Calculated properties

Compound; Symmetry; System; Method; Remark; Substitutional energy [eV]
Nb2AlC MAX phase; P63/mmc; Ge substituting for Al, 1 in 8; DFT (PBEsol); doubtful: it includes the strain energy of another functional's geometry; -0.06
ordered Sn0.5Ge0.5O2; Pmn2_1; bismuth atom occupying a germanium lattice site, site fraction 1/4; DFT (PBE); -; 2.50
Mo1 N1 Ta1; P4/nmm; phosphorus atom occupying a nitrogen lattice site, site fraction 1/8; DFT (LDA); doubtful: it includes the strain energy of another functional's geometry; 4.54
ordered Mg0.25Zn0.75O; Amm2; copper atom occupying a zinc lattice site (site 1 of 2), site fraction 1/12; SevenNet-0 (machine-learned potential); -; 2.36
W3MoSi8; Pmmm; Ge substituting for Si (next to 5 Si and 5 W), 1 in 16; DFT (r2SCAN); doubtful: it includes the strain energy of another functional's geometry; 0.81
WMoTe4; P-6m2; Sb substituting for W, 1 in 4; DFT (r2SCAN); doubtful: it includes the strain energy of another functional's geometry; 2.49
ordered Si0.125Ge0.875; Amm2; gallium atom occupying a germanium lattice site (site 4 of 5), site fraction 1/28; DFT (PBEsol); -; 0.12
In3Al3SbP2As3; P31m; Sn substituting for Al, 1 in 9; PET-OMat-S (machine-learned potential); -; 1.05
Pt1 Ti3; Pm-3n; magnesium atom occupying a titanium lattice site, site fraction 1/24; PET-MAD-S 1.6 (machine-learned potential); -; 0.91
Ge1 Si1 W1; I4mm; gallium atom occupying a germanium lattice site, site fraction 1/9; DFT (PBE); doubtful: it includes the strain energy of another functional's geometry; -0.22
In1 N4 Y3; R-3m; cadmium atom occupying an yttrium lattice site (site 1 of 2), site fraction 1/12; DFT (PBEsol); -; 5.53
Bi1 Sb2 Te3; P3m1; chlorine atom occupying a tellurium lattice site (site 2 of 6), site fraction 1/18; MACE-MPA-0+D3(BJ) (machine-learned potential); -; -0.73
Tl1 Zr3; Pm-3n; gallium atom occupying a thallium lattice site, site fraction 1/8; DFT (PBE); doubtful: it includes the strain energy of another functional's geometry; -0.72
orthorhombic SiS2; Ibam; O substituting for S, 1 in 24; PBE+D3(BJ); -; -2.40
Al3N2P; P3m1; Zn substituting for Al (site 3 of 6), 1 in 18; DFT (PBE); -; 1.12
Hf3ZrN4; Pm-3m; S substituting for N (next to 4 Hf and 2 Zr), 1 in 16; DFT (PBEsol); doubtful; 2.89
Lu2 Mg1 S4; I4_1/amd; silver atom occupying a magnesium lattice site, site fraction 1/4; DFT (PBEsol); -; 3.53
fluorite-type SrCl2; Fm-3m; Hg substituting for Sr, 1 in 16; PET-OMat-S (machine-learned potential); -; 6.24
ordered RuGe0.5Si0.5; P2_1; rhodium atom occupying a ruthenium lattice site (next to 3 Ge, 6 Ru and 4 Si), site fraction 1/16; DFT (PBEsol); doubtful: it includes the strain energy of another functional's geometry; -0.24
titanium trialuminide; C2/m; manganese atom occupying a titanium lattice site, site fraction 1/6; DFT (PBEsol); -; 0.54
Cd5 Hg1 S3 Te3; P3m1; bismuth atom occupying a tellurium lattice site (site 2 of 3), site fraction 1/9; DFT (PBE); doubtful: it includes the strain energy of another functional's geometry; 1.81
Ag1 Cu1 Ti2; P4mm; scandium atom occupying a titanium lattice site (next to 2 Ag, 4 Cu and 8 Ti), site fraction 1/16; DFT (PBEsol); -; 0.17
Ag3 In1; Cmmm; zinc atom occupying a silver lattice site (site 2 of 2), 1-in-24 doping, with +0.5% equibiaxial strain parallel to (110); DFT (PBEsol); -; 0.19
cubic perovskite CaNiH3; -; strontium atom occupying a calcium lattice site, site fraction 1/8; DFT (r2SCAN); doubtful: it includes the strain energy of another functional's geometry; 0.42